Simulation summary

formula  symmetry  system  theory  result
Ba2ZrTiO6  P4/mmm  +2% uniaxial strain along [001]  rigid-ion Morse (force field)  energy relative to the unstrained cell 3.998 meV/atom; uniaxial stress, positive in tension 4.519 GPa
InGaAlP3  P3m1  +2% biaxial strain in the (0001) plane, other dimensions held  r2SCAN  energy relative to the unstrained cell 10.36 meV/atom; mean in-plane stress, positive in tension 3.589 GPa